Simulation summary

Al6P5As in P-4m2, No. 115; r²SCAN; mean electron mass 0.32 electron masses
PbHgCu2S4 in I-42m, No. 121; PET-OMat-S (machine-learned potential) (remark: without LO-TO splitting); top optical phonon 273 cm⁻¹